DFT results

BaMgAuAg (space group R3m) / PET-MAD-S 1.6 (machine-learned potential) / lowest Γ-point phonon frequency excluding acoustic modes (imaginary reported as negative) 67.06 cm⁻¹
PbVAsO6 (space group P312) / DFT-PBEsol / lowest Γ-point phonon frequency excluding acoustic modes (imaginary reported as negative) -126.8 cm⁻¹
InGa2P2Sb (space group Imm2) / DFT-PBEsol / lowest Γ-point phonon frequency excluding acoustic modes (imaginary reported as negative) 42.29 cm⁻¹
BaMg2P2O8 (space group P-3) / SevenNet-0 (machine-learned potential) / lowest Γ-point phonon frequency excluding acoustic modes (imaginary reported as negative) 73.28 cm⁻¹
CdHg2ZnS4 (space group I-42m) / Stillinger-Weber (force field) / lowest Γ-point phonon frequency excluding acoustic modes (imaginary reported as negative) 86.96 cm⁻¹
Sc3Pt2Sn3 (space group P-62m) / PET-OMat-S (machine-learned potential) / lowest Γ-point phonon frequency excluding acoustic modes (imaginary reported as negative) 76.21 cm⁻¹
InGa4AsSb4 (space group Imm2) / DFT-PBEsol / lowest Γ-point phonon frequency excluding acoustic modes (imaginary reported as negative) 45.71 cm⁻¹
Au4Cu4In (space group I4/m) / PET-OMat-S (machine-learned potential) (remark: doubtful: it relaxed to a cell whose proportions differ from the given one's by over 8%) / lowest Γ-point phonon frequency excluding acoustic modes (imaginary reported as negative) 38.93 cm⁻¹
AuAgCuIn (space group P3m1) / DFT-PBEsol / lowest Γ-point phonon frequency excluding acoustic modes (imaginary reported as negative) 56.77 cm⁻¹
VCo2Ga3 (space group P4/mmm) / DFT (r2SCAN) / lowest Γ-point phonon frequency excluding acoustic modes (imaginary reported as negative) 119.3 cm⁻¹
Ga3NPSb (space group Imm2) / DFT-PBEsol / lowest Γ-point phonon frequency excluding acoustic modes (imaginary reported as negative) 49.12 cm⁻¹
TaRu2 (space group I4_1/amd) / DFT-PBEsol / lowest Γ-point phonon frequency excluding acoustic modes (imaginary reported as negative) 59.16 cm⁻¹
FeCo4 (space group R-3m) / MEAM (force field) / lowest Γ-point phonon frequency excluding acoustic modes (imaginary reported as negative) 192.9 cm⁻¹
ScCoTiSi2 (space group C2/m) / MACE-MPA-0 (machine-learned potential) / lowest Γ-point phonon frequency excluding acoustic modes (imaginary reported as negative) 128.7 cm⁻¹
Ca4N2BrI (space group R-3m) / PET-MAD-S 1.6 (machine-learned potential) / lowest Γ-point phonon frequency excluding acoustic modes (imaginary reported as negative) 57.47 cm⁻¹
Pd6Au5Ag (space group P2/m) / EAM (force field) / lowest Γ-point phonon frequency excluding acoustic modes (imaginary reported as negative) 55.89 cm⁻¹
LiVTiSe4 (space group Cm) / MACE-MPA-0 (machine-learned potential) / lowest Γ-point phonon frequency excluding acoustic modes (imaginary reported as negative) 73.82 cm⁻¹
MnRuNiGa (space group F-43m) / MACE-MPA-0 (machine-learned potential) / lowest Γ-point phonon frequency excluding acoustic modes (imaginary reported as negative) 185.5 cm⁻¹
TlMnVCl6 (space group P312) / SevenNet-0 (machine-learned potential) / lowest Γ-point phonon frequency excluding acoustic modes (imaginary reported as negative) 36.56 cm⁻¹
CuPtF6 (space group R-3) / SevenNet-l3i5 (machine-learned potential) / lowest Γ-point phonon frequency excluding acoustic modes (imaginary reported as negative) 109.5 cm⁻¹
Sr2SbSnP (space group P2_1/m) / PET-OMat-S (machine-learned potential) / lowest Γ-point phonon frequency excluding acoustic modes (imaginary reported as negative) 41.44 cm⁻¹
MgCd2Hg2Se5 (space group I-4m2) / MACE-MPA-0 (machine-learned potential) / lowest Γ-point phonon frequency excluding acoustic modes (imaginary reported as negative) 17.49 cm⁻¹
In2BiTe (space group Cmcm) / PET-OMat-S (machine-learned potential) / lowest Γ-point phonon frequency excluding acoustic modes (imaginary reported as negative) 18.00 cm⁻¹
HgZn3Te4 (space group Cm) / MACE-MPA-0 (machine-learned potential) / lowest Γ-point phonon frequency excluding acoustic modes (imaginary reported as negative) 27.66 cm⁻¹
Zn6S5Te (space group C2) / DFT-PBEsol / lowest Γ-point phonon frequency excluding acoustic modes (imaginary reported as negative) 71.19 cm⁻¹
Cd6Se5Te (space group P31m) / DFT-PBEsol / lowest Γ-point phonon frequency excluding acoustic modes (imaginary reported as negative) 31.84 cm⁻¹
Ta3V2C5 (space group C2/m) / DFT-PBEsol / lowest Γ-point phonon frequency excluding acoustic modes (imaginary reported as negative) 123.4 cm⁻¹
LaFeSi3 (space group I4mm) / DFT-PBEsol / lowest Γ-point phonon frequency excluding acoustic modes (imaginary reported as negative) 150.7 cm⁻¹
Zr2ZnIn (space group Pmmm) / WC / lowest Γ-point phonon frequency excluding acoustic modes (imaginary reported as negative) 118.9 cm⁻¹
WRh2Cu (space group I4/mmm) / DFT-PBEsol / lowest Γ-point phonon frequency excluding acoustic modes (imaginary reported as negative) 139.8 cm⁻¹
NiNbO4 (space group I4_1md) / DFT-PBEsol / lowest Γ-point phonon frequency excluding acoustic modes (imaginary reported as negative) 90.66 cm⁻¹
Ta2W4Mo (space group Cm) / EAM (force field) / lowest Γ-point phonon frequency excluding acoustic modes (imaginary reported as negative) 80.67 cm⁻¹